cubic Ti3Rh (space group Pm-3n, no. 223), fixed Ti3Au cell
functional: HSE06
density of states within about 0.2 eV of the Fermi level: 1.041 states/eV per atom

YCuNiP2 (space group I-4m2), on the lattice of CaCuNiP2
functional: optB88-vdW
density of states within about 0.2 eV of the Fermi level: 0.470 states/eV per atom